Simulation summary

HSE06 hybrid DFT predicts that Sc on Hf's site in HfSiO4 (I41/amd) (in its lowest form at each charge) (remark: not checked against measurements) has a formation energy relative to the unstrained crystal at -1.5% hydrostatic volume strain, charge -1, Fermi energy at the valence band edge of 26 meV, a formation energy relative to the unstrained crystal at +1.5% hydrostatic volume strain, charge -1, Fermi energy at the valence band edge of -34 meV, a change in defect formation energy at -2% biaxial strain in the (001) plane for charge state -1, with the Fermi level at the VBM of 4 meV, a change in defect formation energy at +2% biaxial strain in the (001) plane for charge state -1, with the Fermi level at the VBM of -60 meV, a change in defect formation energy at -1% strain under uniaxial stress along [100], charge state -1, Fermi level at the VBM of 3 meV and a change in defect formation energy at +1% strain under uniaxial stress along [100], charge state -1, Fermi level at the VBM of -11 meV. HSE06 hybrid DFT gives F_O-Sc_Mg in rock-salt MgO (ground-state configuration in each charge state) (remark: the spin is unsure; the supercell may bias an open shell's anisotropy; not checked against measurements) a formation energy change ΔE_form of the defect in charge state 0 for a -1.5% hydrostatic change in cell volume of 209 meV, a formation energy change ΔE_form of the defect in charge state 0 for a +1.5% hydrostatic change in cell volume of -206 meV, a change in defect formation energy at -2% biaxial strain in the (001) plane, most favorable orientation, charge state 0 of 333 meV, a change in defect formation energy at +2% biaxial strain in the (001) plane, most favorable orientation, charge state 0 of -461 meV, a strain-induced shift in formation energy for the lowest-energy defect orientation, uniaxial stress along [110], -1% strain, q = 0 of 49 meV and a strain-induced shift in formation energy for the lowest-energy defect orientation, uniaxial stress along [110], +1% strain, q = 0 of -143 meV. HSE06 hybrid DFT predicts that C_N-Si_N in beta-N₄Si₃ (ground-state configuration in each charge state) (remark: not checked against measurements) has a formation energy change ΔE_form of the defect in charge state 0 for a -1.5% hydrostatic change in cell volume of 444 meV, a formation energy change ΔE_form of the defect in charge state 0 for a +1.5% hydrostatic change in cell volume of -439 meV, an E_form(ε_biax = -2%) − E_form(ε_biax = 0), (001) plane, q = 0 of 1448 meV, an E_form(ε_biax = +2%) − E_form(ε_biax = 0), (001) plane, q = 0 of -1513 meV, a strain-induced shift in formation energy for the lowest-energy defect orientation, uniaxial stress along [100], -1% strain, q = 0 of 209 meV and a strain-induced shift in formation energy for the lowest-energy defect orientation, uniaxial stress along [100], +1% strain, q = 0 of -219 meV. HSE06 hybrid DFT predicts that Au_Si-Sn_Si in c-Si (ground-state configuration in each charge state) (remark: the spin is unsure) has a formation energy change ΔE_form of the defect in charge state 0 for a -1.5% hydrostatic change in cell volume of 128 meV, a formation energy change ΔE_form of the defect in charge state 0 for a +1.5% hydrostatic change in cell volume of -126 meV, a change in defect formation energy at -2% biaxial strain in the (001) plane, most favorable orientation, charge state 0 of -17 meV, a change in defect formation energy at +2% biaxial strain in the (001) plane, most favorable orientation, charge state 0 of -385 meV, a strain-induced shift in formation energy for the lowest-energy defect orientation, uniaxial stress along [110], -1% strain, q = 0 of -31 meV and a strain-induced shift in formation energy for the lowest-energy defect orientation, uniaxial stress along [110], +1% strain, q = 0 of -148 meV. HSE06 hybrid DFT predicts that Be_C-Si_C in cubic diamond (C) (ground-state configuration in each charge state) has a formation energy relative to the unstrained crystal at -1.5% hydrostatic volume strain, charge -1, Fermi energy at the valence band edge of 498 meV, a formation energy relative to the unstrained crystal at +1.5% hydrostatic volume strain, charge -1, Fermi energy at the valence band edge of -493 meV, a change in defect formation energy at -2% biaxial strain in the (001) plane, most favorable orientation, charge state -1, Fermi level at the VBM of 998 meV, a change in defect formation energy at +2% biaxial strain in the (001) plane, most favorable orientation, charge state -1, Fermi level at the VBM of -1431 meV, a formation energy at -1% strain under [110] uniaxial stress relative to the unstrained crystal, charge state -1, energetically most favourable orientation, Fermi level at the valence band maximum of 159 meV and a formation energy at +1% strain under [110] uniaxial stress relative to the unstrained crystal, charge state -1, energetically most favourable orientation, Fermi level at the valence band maximum of -418 meV. DFT (PBEsol) gives S on Ta's site in rock-salt TaC (Fm-3m) (remark: not checked against measurements) a change in defect formation energy at -1.5% volumetric strain under hydrostatic deformation of -41 meV, a change in defect formation energy at +1.5% volumetric strain under hydrostatic deformation of 21 meV, a ΔEf at -2% biaxial strain in the (001) plane of -178 meV, a ΔEf at +2% biaxial strain in the (001) plane of -14 meV, a ΔEf at -1% strain under uniaxial stress along [100] of -23 meV and a ΔEf at +1% strain under uniaxial stress along [100] of 5 meV. HSE06 hybrid DFT gives C on N's site next to Zn on Al's site in wurtzite AlN (P63mc) (in its lowest form at each charge) (remark: not checked against measurements) a formation energy relative to the unstrained crystal at -1.5% hydrostatic volume strain, charge -1, Fermi energy at the valence band edge of 151 meV, a formation energy relative to the unstrained crystal at +1.5% hydrostatic volume strain, charge -1, Fermi energy at the valence band edge of -151 meV, a change in defect formation energy at -2% biaxial strain in the (001) plane for charge state -1, with the Fermi level at the VBM of 610 meV, a change in defect formation energy at +2% biaxial strain in the (001) plane for charge state -1, with the Fermi level at the VBM of -612 meV, a change in defect formation energy at -1% strain under uniaxial stress along [100], charge state -1, Fermi level at the VBM of 112 meV and a change in defect formation energy at +1% strain under uniaxial stress along [100], charge state -1, Fermi level at the VBM of -113 meV. HSE06 hybrid DFT gives N_O-Si_Al in rhombohedral perovskite AlLaO₃ (ground-state configuration in each charge state) (remark: rough, as the host's stress is far from linear; not checked against measurements) a formation energy change ΔE_form of the defect in charge state 0 for a -1.5% hydrostatic change in cell volume of -56 meV, a formation energy change ΔE_form of the defect in charge state 0 for a +1.5% hydrostatic change in cell volume of 55 meV, an E_form(ε_biax = +2%) − E_form(ε_biax = 0), (001) plane, q = 0 of 138 meV, a strain-induced shift in formation energy for the lowest-energy defect orientation, uniaxial stress along [100], -1% strain, q = 0 of -48 meV and a strain-induced shift in formation energy for the lowest-energy defect orientation, uniaxial stress along [100], +1% strain, q = 0 of 4 meV. HSE06 hybrid DFT predicts that Ga on Hf's site next to W on Hf's site in HfZrO4 (Pc) (an ordered alloy, in its lowest form at each charge) (remark: the supercell may bias an open shell's anisotropy; not checked against measurements) has a formation energy change ΔE_form of the defect in charge state 0 for a -1.5% hydrostatic change in cell volume of -114 meV, a formation energy change ΔE_form of the defect in charge state 0 for a +1.5% hydrostatic change in cell volume of 94 meV, an E_form(ε_biax = -2%) − E_form(ε_biax = 0), (001) plane, q = 0 of -232 meV, a strain-induced shift in formation energy for charge state q = 0, uniaxial stress along [100], ε = -1% of -3 meV and a strain-induced shift in formation energy for charge state q = 0, uniaxial stress along [100], ε = +1% of -15 meV. HSE06 hybrid DFT gives Ge_Y-V_O in cubic O₃Y₂ (ground-state configuration in each charge state) (remark: not checked against measurements) a formation energy relative to the unstrained crystal at -1.5% hydrostatic volume strain, charge +1, Fermi energy at the valence band edge of -94 meV, a formation energy relative to the unstrained crystal at +1.5% hydrostatic volume strain, charge +1, Fermi energy at the valence band edge of 75 meV, a change in defect formation energy at -2% biaxial strain in the (001) plane, most favorable orientation, charge state +1, Fermi level at the VBM of -177 meV, a change in defect formation energy at +2% biaxial strain in the (001) plane, most favorable orientation, charge state +1, Fermi level at the VBM of 32 meV, a formation energy at -1% strain under [110] uniaxial stress relative to the unstrained crystal, charge state +1, energetically most favourable orientation, Fermi level at the valence band maximum of -55 meV and a formation energy at +1% strain under [110] uniaxial stress relative to the unstrained crystal, charge state +1, energetically most favourable orientation, Fermi level at the valence band maximum of -12 meV. HSE06 hybrid DFT gives P_Si-S_C in 4H-CSi (P6₃mc) (ground-state configuration in each charge state) (remark: the pair may not be bound; not checked against measurements) a formation energy relative to the unstrained crystal at -1.5% hydrostatic volume strain, charge +3, Fermi energy at the valence band edge of 168 meV, a formation energy relative to the unstrained crystal at +1.5% hydrostatic volume strain, charge +3, Fermi energy at the valence band edge of -165 meV, a change in defect formation energy at -2% biaxial strain in the (001) plane for charge state +3, with the Fermi level at the VBM of 672 meV, a change in defect formation energy at +2% biaxial strain in the (001) plane for charge state +3, with the Fermi level at the VBM of -142 meV, a formation energy at -1% strain under [100] uniaxial stress relative to the unstrained crystal, charge state +3, energetically most favourable orientation, Fermi level at the valence band maximum of 277 meV and a formation energy at +1% strain under [100] uniaxial stress relative to the unstrained crystal, charge state +3, energetically most favourable orientation, Fermi level at the valence band maximum of 19 meV.